First-principles data

rev-vdW-DF2 gives the CCN adsorbate on Rh(211) a shortest bond from adsorbate C to surface Rh of 1.99 Å, a shortest bond from adsorbate N to surface Rh of 2.07 Å, a C-C bond length within the adsorbate of 1.38 Å and a C-N bond length within the adsorbate of 1.26 Å.